Relaxed structures from a DFT study of interstitial O near the interface of amorphous HfO2 on amorphous Al2O3

They can include metastable forms and reference structures, such as a clean host or a free molecule. Learned potentials proposed many of the starting structures, and made any amorphous part.

A periodic cell (Al52Hf40O159), relaxed in r2SCAN:
251
Lattice="11 0 0 0 11 0 0 0 23.3476" pbc="T T T"
Al 7.76 5.715 0.012
O 0.728 4.507 0.128
Hf 0.025 6.539 0.208
Hf 1.149 9.472 0.314
Hf 4.665 2.306 0.439
O 2.368 0.153 0.508
O 9.639 3.081 0.506
O 3.731 5.432 0.495
O 7.124 7.25 0.622
Hf 8.134 1.843 0.823
Hf 4.501 9.99 0.925
O 1.716 7.568 1.134
O 10.054 8.253 1.107
Hf 8.045 8.942 1.092
O 4.4 7.83 1.277
O 8.57 10.986 1.484
O 7.462 4.933 1.597
O 0.942 1.939 1.651
O 6.29 9.829 1.77
Hf 5.297 5.811 1.855
O 4.354 1.141 1.97
O 5.023 3.743 1.966
O 10.199 5.703 2.018
Hf 0.023 3.781 2.137
O 0.907 9.751 2.356
O 6.981 1.742 2.595
O 3.439 9.945 2.602
Hf 2.294 0.694 2.691
O 1.608 4.385 3.02
Hf 2.833 8.038 3.005
Hf 10.624 8.183 3.101
O 3.817 6.315 3.241
O 8.4 8.99 3.156
Hf 8.328 5.216 3.379
O 6.552 6.468 3.429
Hf 7.319 10.882 3.369
O 9.496 3.463 3.529
Hf 5.231 2.649 3.69
O 1.185 7.092 3.695
O 3.389 1.809 4.06
O 9.361 6.902 4.196
O 7.014 3.881 4.326
O 1.155 0.827 4.378
O 8.927 0.529 4.461
O 4.447 4.317 4.543
Hf 2.518 5.243 4.548
Hf 7.373 7.873 4.708
O 6.277 9.69 4.679
O 3.126 8.614 4.885
O 10.726 9.085 4.907
O 6.461 1.447 5.117
Hf 8.344 2.471 5.061
Hf 10.683 0.021 5.438
O 1.864 3.544 5.545
O 7.651 5.931 5.698
Hf 5.574 5.496 5.836
Hf 2.484 1.562 5.942
O 5.736 7.562 5.896
Hf 4.574 9.246 5.973
O 4.111 0.235 6.07
O 10.003 5.062 6.143
O 1.212 6.072 6.053
Hf 10.423 7.181 6.074
O 10.212 2.036 6.196
O 8.533 8.549 6.192
O 3.684 6.167 6.324
O 4.329 2.578 6.509
O 1.337 10.997 6.767
O 8 3.181 6.923
O 4.475 3.88 7.041
Hf 0.636 4.142 7.011
Hf 5.645 1.138 7.21
O 0.795 8.259 7.297
O 9.845 10.576 7.371
Hf 8.409 5.107 7.508
O 7.686 0.776 7.553
Hf 2.405 7.042 7.604
Hf 7.902 9.771 7.569
O 5.852 10.059 7.648
O 1.664 2.413 7.806
O 6.345 5.357 7.779
O 3.622 8.732 7.826
O 9.539 6.915 7.873
Hf 9.372 1.791 8.096
O 10.073 3.777 8.42
O 1.585 5.313 8.37
Hf 0.612 9.999 8.367
O 3.929 0.787 8.646
O 5.911 2.411 8.871
Hf 5.097 4.302 8.969
O 10.872 0.807 9.346
O 8.355 9.183 9.357
Hf 4.268 9.897 9.392
O 4.167 6.055 9.511
Hf 2.363 1.773 9.579
O 8.415 5.458 9.601
O 3.268 3.622 9.724
O 2.122 10.38 9.725
Hf 9.442 7.327 9.879
O 2.043 7.354 9.877
O 10.924 8.77 9.923
O 8.762 2.24 10.01
O 5.801 8.464 10.071
Hf 2.167 5.337 10.302
O 5.918 10.929 10.339
O 0.818 3.828 10.538
Hf 9.618 4.045 10.53
Hf 5.762 1.845 10.847
O 5.769 3.978 10.896
O 10.584 6.077 11.015
Hf 4.624 7.199 11.075
Hf 7.282 9.599 11.072
O 3.865 1.547 11.23
O 3.611 8.973 11.218
Hf 10.221 0.831 11.289
Hf 1.501 8.897 11.31
O 1.384 1.475 11.494
O 8.43 7.888 11.53
O 8.268 0.279 11.763
O 3.189 6.005 12.034
O 10.234 2.668 12.102
O 8.357 4.446 12.13
O 6.24 6.482 12.105
O 0.012 10.146 12.118
Al 0.935 3.178 12.192
Al 6.634 4.745 12.167
Al 2.819 1.22 12.675
O 6.54 2.087 12.717
Al 10.776 6.284 12.78
O 1.123 7.486 12.852
Al 7.569 7.352 13.028
O 6.847 9.097 13.009
O 0.681 4.777 13.09
O 2.163 10.501 13.217
O 2.281 2.897 13.348
Al 8.162 1.325 13.355
O 4.317 0.629 13.608
O 9.123 6.366 13.607
Al 2.721 6.648 13.644
O 9.844 0.718 13.709
O 6.646 4.576 13.931
Al 0.378 10.684 13.89
Al 8.446 4.538 14.042
O 3.597 8.207 13.955
Al 5.666 1.552 14.191
Al 3.615 10.04 14.246
O 8.673 2.796 14.325
O 7.051 0.473 14.549
O 4.401 5.862 14.474
Al 1.544 4.1 14.664
Al 6.85 9.711 14.684
O 6.784 7.312 14.762
O 0.886 1.216 14.9
Al 10.255 2.112 14.935
Al 4.922 7.526 15.018
O 1.964 5.856 15.077
Al 5.395 4.603 15.15
O 10.862 9.638 15.218
O 10.849 3.829 15.335
O 5.194 9.496 15.305
O 5.231 2.786 15.401
O 8.256 9.18 15.618
O 8.455 5.204 15.821
O 3.116 10.847 15.758
Al 8.229 7.311 15.916
Al 2.224 1.368 16.027
O 2.427 3.22 15.977
O 9.998 7.08 16.233
O 9.688 1.216 16.352
Al 10.273 5.193 16.45
Al 9.344 10.422 16.358
Al 0.071 8.456 16.51
O 4.299 7.335 16.671
Al 2.311 6.269 16.818
O 5.864 4.892 16.886
Al 4.353 10.314 17.001
O 1.639 7.926 17.147
Al 5.527 2.388 17.174
Al 7.648 4.661 17.338
O 0.76 5.499 17.349
O 5.342 0.712 17.372
O 7.267 2.851 17.358
O 7.356 7.181 17.488
Al 8.534 1.658 17.576
O 10.353 9.689 17.639
O 8.026 10.982 17.603
O 2.514 1.565 17.734
Al 2.55 3.403 17.775
Al 5.606 7.622 17.811
O 9.613 4.388 17.949
O 3.214 5.178 17.91
O 5.513 9.335 18.023
O 2.952 10.085 18.175
O 4.427 3.164 18.412
Al 4.925 4.979 18.466
Al 2.119 8.673 18.678
Al 6.848 10.284 18.679
O 1.176 3.537 18.938
Al 0.175 5.037 19.021
O 9.136 2.07 19.149
O 7.624 5.135 19.069
Al 2.687 0.517 19.235
O 5.327 6.588 19.173
Al 10.689 10.382 19.241
Al 7.997 7 19.273
O 0.856 0.642 19.525
O 9.715 6.921 19.498
O 7.628 8.892 19.502
Al 8.828 3.86 19.598
O 0.693 9.005 19.678
O 1.119 6.272 19.929
O 3.073 7.922 19.915
O 6.701 0.451 20.085
Al 0.996 2.304 20.19
O 2.749 1.994 20.282
O 5.358 4.449 20.27
Al 3.979 3.214 20.378
Al 0.005 7.568 20.438
O 9.449 10.799 20.398
Al 8.261 1.297 20.541
O 10.281 4.255 20.542
O 3.782 10.651 20.512
Al 2.69 6.311 20.752
O 7.853 3.069 20.882
Al 5.723 6.104 20.99
O 7.255 7.001 20.992
O 2.974 4.532 21.093
Al 3.968 8.898 21.128
Al 5.276 0.332 21.242
Al 7.232 8.739 21.211
O 5.075 2.254 21.394
O 5.645 9.387 21.554
Al 6.383 3.502 21.651
O 4.31 6.97 21.703
O 0.445 2.405 21.889
O 0.06 8.094 22.146
Al 9.51 10.64 22.147
O 8.443 1.02 22.317
Al 10.347 3.865 22.343
O 6.382 5.113 22.415
O 1.918 6.339 22.389
O 8.369 9.318 22.435
O 9.413 5.529 22.716
O 3.071 8.963 22.744
Al 2.48 4.557 22.87
O 0.043 10.958 22.898
O 5.147 0.42 23.013
O 2.796 2.793 23.202
Al 1.308 1.547 23.265
O 6.598 2.738 23.3
Al 3.285 7.147 23.338

A periodic cell (Al52Hf40O159), relaxed in r2SCAN:
251
Lattice="11 0 0 0 11 0 0 0 23.3476" pbc="T T T"
O 0.78 4.524 0.154
Hf 0.078 6.555 0.2
Hf 1.187 9.479 0.323
Hf 4.723 2.375 0.457
O 9.709 3.095 0.541
O 3.774 5.469 0.497
O 2.426 0.164 0.564
O 7.119 7.254 0.648
Hf 8.197 1.864 0.828
Hf 4.529 10.009 0.897
O 1.771 7.554 1.11
O 10.107 8.277 1.112
Hf 8.085 8.951 1.079
O 4.422 7.89 1.249
O 8.612 10.989 1.47
O 7.547 4.978 1.599
O 1.016 1.963 1.709
O 6.329 9.857 1.727
Hf 5.375 5.882 1.827
O 5.12 3.831 1.947
O 4.425 1.288 2.045
O 10.307 5.756 2.053
Hf 0.116 3.813 2.185
O 1.051 9.649 2.378
O 7.084 1.787 2.633
O 3.582 10.034 2.653
Hf 2.398 0.756 2.773
Hf 2.878 8.153 2.978
O 1.711 4.402 3.081
Hf 10.686 8.115 3.107
O 8.417 8.983 3.136
O 3.911 6.422 3.239
Hf 7.359 10.886 3.337
Hf 8.393 5.226 3.383
O 9.55 3.484 3.529
O 6.581 6.45 3.494
Hf 5.268 2.699 3.67
O 1.29 7.081 3.667
O 3.425 1.909 4.165
O 9.393 6.906 4.207
O 8.944 0.49 4.449
O 1.291 0.619 4.421
O 7.081 3.951 4.362
O 4.513 4.355 4.521
Hf 2.589 5.445 4.503
Hf 7.42 7.937 4.712
O 6.308 9.739 4.673
O 3.164 8.566 4.902
O 10.764 9.039 4.91
Hf 8.365 2.446 5.049
O 6.417 1.545 5.142
O 1.086 3.091 5.303
Hf 10.739 10.989 5.462
Hf 5.669 5.578 5.668
O 2.333 3.746 5.759
O 7.698 6.055 5.774
O 5.734 7.61 5.864
O 1.217 6.082 6.032
Hf 4.585 9.283 5.997
O 4.131 0.264 6.066
Hf 2.583 1.617 6.091
Hf 10.415 7.186 6.131
O 10.136 1.935 6.172
O 9.972 5.081 6.17
O 8.548 8.614 6.191
O 3.745 5.991 6.383
O 1.36 0.011 6.85
O 8.041 3.144 6.914
O 4.377 2.825 7.017
Hf 0.566 4.125 7.025
Hf 5.625 1.228 7.181
O 0.827 8.209 7.336
O 9.862 10.55 7.414
O 7.689 0.771 7.521
O 6.213 5.021 7.547
Hf 8.352 5.079 7.505
Hf 2.467 6.974 7.636
Hf 7.876 9.787 7.601
O 5.833 10.09 7.67
O 1.562 2.422 7.829
O 3.632 8.706 7.814
O 9.477 6.937 7.891
Hf 9.38 1.752 8.087
O 10.04 3.773 8.418
O 1.487 5.333 8.391
Hf 0.602 9.937 8.388
O 3.828 0.771 8.638
Hf 4.881 3.993 8.679
O 5.994 2.308 8.955
O 4.11 5.875 9.314
O 10.942 0.798 9.375
O 8.368 9.241 9.4
Hf 4.246 9.908 9.401
Hf 2.199 1.653 9.598
O 8.341 5.441 9.562
O 3.151 3.507 9.679
O 2.097 10.337 9.762
O 2.195 7.31 9.91
Hf 9.397 7.318 9.894
O 10.957 8.667 9.945
O 8.817 2.169 10.01
O 5.777 8.431 9.998
Hf 2.163 5.237 10.279
O 5.821 10.913 10.418
Hf 9.555 4.03 10.529
O 0.755 3.795 10.556
O 5.605 3.954 10.808
Hf 5.622 1.855 10.903
Hf 4.533 7.115 10.863
O 10.499 6.037 11.021
Hf 7.215 9.59 11.079
O 3.721 1.498 11.226
O 3.623 8.935 11.225
Hf 10.167 0.83 11.304
Hf 1.507 8.876 11.35
O 8.339 7.852 11.513
O 1.277 1.445 11.571
O 8.216 0.26 11.786
O 3.186 5.947 12.003
O 6.121 6.467 12.037
O 10.154 2.68 12.125
O 8.236 4.417 12.07
Al 6.501 4.723 12.077
O 10.972 10.112 12.112
Al 0.862 3.169 12.219
Al 2.742 1.206 12.707
O 6.478 2.082 12.727
Al 10.729 6.261 12.777
O 1.099 7.441 12.833
Al 7.458 7.307 12.989
O 6.798 9.075 13.012
O 0.624 4.761 13.107
O 2.126 10.458 13.214
Al 8.117 1.319 13.351
O 2.239 2.902 13.351
O 4.263 0.631 13.616
O 9.052 6.326 13.578
Al 2.723 6.608 13.618
O 9.812 0.715 13.698
O 6.568 4.569 13.874
Al 0.336 10.662 13.875
Al 8.36 4.526 13.988
O 3.533 8.191 13.994
Al 5.622 1.535 14.204
Al 3.579 10.017 14.249
O 8.628 2.795 14.318
O 7.012 0.461 14.549
O 4.36 5.848 14.482
Al 1.517 4.09 14.669
Al 6.822 9.695 14.676
O 6.737 7.283 14.751
O 0.866 1.197 14.885
Al 10.223 2.106 14.921
Al 4.88 7.514 15.014
Al 5.367 4.592 15.143
O 1.94 5.841 15.065
O 10.825 9.625 15.213
O 5.166 9.489 15.306
O 5.217 2.771 15.422
O 10.835 3.797 15.353
O 8.224 9.162 15.615
O 8.426 5.187 15.806
O 3.099 10.844 15.763
Al 8.207 7.283 15.883
Al 2.197 1.36 16.027
O 2.412 3.209 15.977
O 9.981 7.063 16.211
O 9.668 1.202 16.337
Al 10.258 5.177 16.436
Al 9.318 10.405 16.354
Al 0.052 8.442 16.503
O 4.28 7.32 16.678
Al 2.305 6.264 16.799
O 5.852 4.888 16.882
Al 4.342 10.308 16.996
O 1.625 7.92 17.139
Al 5.526 2.378 17.189
Al 7.634 4.666 17.338
O 0.753 5.49 17.338
O 5.344 0.697 17.414
O 7.263 2.85 17.376
O 7.351 7.171 17.476
Al 8.534 1.655 17.573
O 10.343 9.685 17.635
O 8.014 10.982 17.603
O 2.516 1.561 17.734
Al 2.55 3.398 17.771
Al 5.604 7.615 17.798
O 3.207 5.174 17.905
O 9.617 4.389 17.953
O 5.497 9.324 18.015
O 2.948 10.084 18.178
O 4.428 3.165 18.423
Al 4.919 4.982 18.46
Al 2.12 8.666 18.665
Al 6.812 10.306 18.665
O 1.19 3.531 18.949
Al 0.19 5.027 19.011
O 9.153 2.062 19.142
O 7.635 5.144 19.072
Al 2.7 0.518 19.236
O 5.331 6.589 19.17
Al 10.7 10.386 19.231
Al 7.994 7.014 19.265
O 0.87 0.644 19.54
O 9.708 6.947 19.508
O 7.597 8.906 19.491
Al 8.844 3.861 19.593
O 0.701 9.008 19.669
O 1.121 6.274 19.92
O 3.082 7.928 19.908
O 6.714 0.454 20.103
Al 1.02 2.305 20.21
O 2.773 1.992 20.292
O 5.378 4.457 20.271
Al 3.999 3.218 20.376
Al 0.012 7.577 20.433
O 9.47 10.793 20.402
Al 8.284 1.294 20.54
O 3.817 10.659 20.505
O 10.299 4.243 20.552
Al 2.701 6.316 20.732
O 7.867 3.066 20.868
Al 5.738 6.114 20.983
O 7.264 7.022 21.001
O 2.997 4.54 21.09
Al 3.988 8.908 21.117
Al 7.24 8.766 21.206
Al 5.29 0.358 21.261
O 5.099 2.276 21.409
Al 6.412 3.517 21.642
O 5.656 9.411 21.607
O 4.332 6.991 21.695
O 0.501 2.415 21.922
O 0.089 8.107 22.142
Al 9.555 10.649 22.151
O 8.501 1.041 22.32
Al 10.397 3.869 22.363
O 6.409 5.125 22.418
O 1.946 6.344 22.371
O 8.399 9.325 22.427
O 9.456 5.539 22.731
O 3.078 8.987 22.725
Al 2.523 4.579 22.872
O 0.083 10.972 22.927
O 5.16 0.473 23.037
O 2.843 2.821 23.227
Al 1.368 1.566 23.312
O 6.663 2.756 23.299
Al 7.797 5.736 23.345
Al 3.305 7.167 23.323

A periodic cell (Al52Hf40O159, charge +2), relaxed in r2SCAN:
251
Lattice="11 0 0 0 11 0 0 0 23.3476" pbc="T T T"
O 0.751 4.443 0.111
Hf 0.093 6.5 0.2
Hf 1.229 9.412 0.244
O 2.337 0.145 0.402
O 9.63 3.071 0.448
O 3.753 5.314 0.508
O 7.197 7.333 0.519
Hf 4.63 2.266 0.625
Hf 8.148 1.79 0.696
Hf 4.808 9.658 0.703
O 1.818 7.525 1.143
O 10.197 8.227 1.148
Hf 8.219 8.942 1.116
O 4.517 7.617 1.228
O 7.57 5.026 1.423
O 8.682 10.978 1.455
O 0.904 1.836 1.612
Hf 5.488 5.758 1.74
O 6.435 9.749 1.789
O 5.229 3.772 2.001
O 10.251 5.661 1.989
Hf 0.088 3.698 2.055
O 3.571 9.844 2.226
O 6.865 1.576 2.343
O 0.994 9.772 2.349
O 4.085 1.427 2.351
Hf 2.247 0.499 2.518
Hf 3.047 7.972 2.945
O 1.622 4.358 2.985
Hf 8.482 5.283 3.172
Hf 10.75 8.202 3.151
O 8.56 8.997 3.188
O 6.72 6.49 3.324
O 4.007 6.242 3.412
Hf 7.53 10.911 3.381
O 9.577 3.492 3.459
Hf 5.623 2.629 3.657
O 1.361 7.088 3.677
O 7.133 3.938 4.214
O 9.47 6.903 4.204
O 9.242 0.626 4.311
O 1.543 0.916 4.407
O 4.162 4.074 4.492
Hf 2.389 5.316 4.509
O 3.84 2.644 4.633
Hf 7.425 7.88 4.697
O 3.277 8.845 4.708
O 6.41 9.735 4.672
O 6.856 1.39 4.849
O 10.87 9.136 4.929
Hf 8.596 2.533 5.034
Hf 10.922 0.104 5.409
O 1.777 3.626 5.569
Hf 5.605 5.521 5.813
O 7.62 6.032 5.781
O 5.659 7.586 5.758
Hf 4.675 9.405 5.917
O 4.25 0.492 5.975
Hf 2.574 1.761 6.148
O 1.245 6.167 6.082
Hf 10.434 7.263 6.144
O 10.366 2.078 6.179
O 10.01 5.157 6.182
O 8.581 8.61 6.17
O 5.556 3.152 6.372
O 3.727 5.943 6.447
O 1.457 0.082 6.827
O 8.165 3.228 6.874
O 4.285 3.072 7.145
Hf 0.616 4.249 7.063
O 0.859 8.293 7.345
O 9.919 10.661 7.31
Hf 5.637 1.289 7.365
Hf 8.387 5.151 7.527
Hf 7.949 9.871 7.54
O 7.716 0.874 7.578
O 5.895 10.153 7.609
O 6.237 5.261 7.718
Hf 2.49 7.067 7.668
O 3.679 8.789 7.739
O 1.661 2.516 7.851
O 9.509 6.982 7.897
Hf 9.437 1.843 8.086
O 10.077 3.84 8.445
O 1.511 5.424 8.434
Hf 0.629 10.031 8.39
O 3.907 0.852 8.612
O 6.015 2.432 9.043
Hf 4.996 4.22 8.953
O 8.373 9.286 9.342
O 10.975 0.873 9.357
Hf 4.259 9.941 9.385
O 4.141 6.022 9.453
O 8.384 5.499 9.591
Hf 2.232 1.755 9.658
O 3.203 3.625 9.705
O 2.145 10.434 9.725
O 2.187 7.418 9.92
Hf 9.445 7.377 9.896
O 10.969 8.773 9.926
O 8.865 2.221 10.002
O 5.768 8.499 10.012
Hf 2.148 5.342 10.339
O 5.84 10.97 10.367
O 0.82 3.798 10.549
Hf 9.593 4.082 10.547
O 5.621 4.015 10.921
Hf 5.656 1.868 10.966
O 10.583 6.084 11.004
Hf 4.55 7.24 11.006
Hf 7.242 9.638 11.054
O 3.738 1.556 11.235
O 3.629 9.056 11.246
Hf 10.163 0.889 11.312
Hf 1.51 8.954 11.378
O 8.389 7.92 11.501
O 1.297 1.472 11.574
O 8.196 0.332 11.761
O 3.189 6.006 12.033
O 10.185 2.733 12.129
O 8.268 4.453 12.087
Al 6.546 4.802 12.146
O 6.173 6.539 12.068
O 10.961 10.16 12.099
Al 0.891 3.204 12.23
Al 2.75 1.226 12.724
O 6.472 2.107 12.78
Al 10.756 6.306 12.784
O 1.11 7.501 12.839
Al 7.521 7.376 13.003
O 6.829 9.127 12.992
O 0.669 4.808 13.091
O 2.118 10.47 13.196
Al 8.103 1.335 13.378
O 2.247 2.913 13.369
O 4.261 0.638 13.622
O 9.082 6.367 13.568
O 9.81 0.744 13.67
Al 2.726 6.624 13.657
O 6.6 4.618 13.91
Al 0.324 10.683 13.876
Al 8.391 4.547 14.014
O 3.559 8.2 13.967
Al 3.574 10.021 14.243
Al 5.612 1.534 14.251
O 8.627 2.809 14.327
O 4.367 5.87 14.484
O 7.014 0.465 14.569
Al 1.522 4.092 14.684
O 6.756 7.331 14.747
Al 6.824 9.697 14.683
O 0.849 1.201 14.894
Al 10.212 2.112 14.932
Al 4.896 7.533 15.027
O 1.942 5.842 15.085
Al 5.372 4.617 15.151
O 10.82 9.623 15.191
O 10.825 3.815 15.328
O 5.162 9.495 15.298
O 5.194 2.814 15.404
O 8.227 9.165 15.62
O 8.423 5.207 15.806
O 3.058 10.805 15.757
Al 8.213 7.294 15.905
Al 2.185 1.336 16.038
O 2.397 3.195 15.99
O 9.991 7.059 16.2
O 9.613 1.18 16.324
Al 10.247 5.181 16.436
Al 9.313 10.385 16.363
Al 0.067 8.434 16.471
O 4.311 7.328 16.691
Al 2.28 6.239 16.824
O 5.85 4.891 16.894
Al 4.347 10.293 16.974
O 1.627 7.901 17.128
Al 5.494 2.395 17.161
O 5.292 0.723 17.29
Al 7.638 4.649 17.334
O 7.236 2.837 17.36
O 0.735 5.464 17.351
O 7.369 7.175 17.499
Al 8.474 1.612 17.565
O 10.35 9.65 17.614
O 2.494 1.531 17.742
O 8.009 10.923 17.668
Al 2.541 3.375 17.774
Al 5.622 7.619 17.818
O 9.579 4.375 17.938
O 3.197 5.176 17.936
O 5.518 9.335 18.015
O 2.971 10.041 18.183
O 4.395 3.151 18.413
Al 4.916 4.974 18.468
Al 2.125 8.627 18.66
Al 6.851 10.204 18.754
O 1.173 3.494 18.94
Al 0.156 4.978 19.009
O 9.09 2.044 19.131
O 7.602 5.11 19.081
Al 2.695 0.463 19.226
O 5.385 6.578 19.198
Al 10.696 10.331 19.204
Al 7.958 6.952 19.305
O 0.858 0.585 19.52
O 9.666 6.953 19.539
Al 8.79 3.82 19.59
O 7.478 8.778 19.628
O 0.703 8.964 19.665
O 1.08 6.218 19.937
O 3.072 7.85 19.896
O 6.665 0.364 20.156
Al 1.007 2.244 20.164
O 2.755 1.914 20.293
Al 3.972 3.158 20.349
O 5.346 4.407 20.267
O 9.421 10.738 20.323
Al 0 7.541 20.435
Al 8.229 1.254 20.506
O 10.247 4.223 20.512
O 3.841 10.561 20.534
Al 2.665 6.237 20.723
O 7.821 3.033 20.894
Al 5.707 6.033 20.99
O 2.957 4.461 21.073
O 7.298 6.877 21.145
Al 3.975 8.813 21.116
Al 5.231 0.373 21.313
O 5.062 2.201 21.366
Al 7.213 8.634 21.361
Al 6.339 3.449 21.673
O 4.301 6.891 21.684
O 5.622 9.276 21.838
O 0.443 2.383 21.852
Al 9.556 10.585 22.059
O 0.136 8.068 22.152
O 8.464 0.949 22.26
Al 10.355 3.853 22.297
O 1.931 6.256 22.387
O 8.452 9.271 22.439
O 6.306 5.066 22.463
O 9.49 5.557 22.657
O 3.098 8.848 22.722
O 0.074 10.89 22.825
Al 2.51 4.469 22.854
O 5.094 0.421 23.135
Al 7.785 5.837 23.109
Al 1.277 1.488 23.193
O 2.821 2.726 23.229
O 6.542 2.668 23.29
Al 3.302 7.014 23.321
